Calculated properties

| Compound | Symmetry | System | Functional | Remark | Surface energy [J/m2] |
|---|---|---|---|---|---|
| AuPdSc2 (110) | P4/mmm | 9.4 Å film | r2SCAN+SOC | - | 1.27 |
| LaO4Sb (001) | I4_1/a | 8.7 Å film | MACE-MPA-0 (machine-learned potential) | - | 0.74 |
| C3Si2Ti (11-20) | P3m1 | 9.4 Å film | PET-MAD-S 1.6+D3(BJ) (machine-learned potential) | - | 2.63 |
| Mn3Rh (111) | Pm-3m | 10.3 Å film | DFT (PBEsol) | doubtful | 2.54 |
| AuBaMg (10-10) | P-62m | 21.0 Å film | hybrid DFT (HSE06) | doubtful: it includes the strain energy of another functional's geometry | 0.56 |
| Cl6ReTl2 (111) | Fm-3m | 5.6 Å film | hybrid DFT (HSE06) | not the ground state | 0.04 |
| BaInSnZn2 (100) | P4/nmm | 7.0 Å film | r2SCAN+SOC | - | 0.76 |
| In2SbSe (110) | P4/mmm | 5.9 Å film | DFT (PBEsol) | - | 0.25 |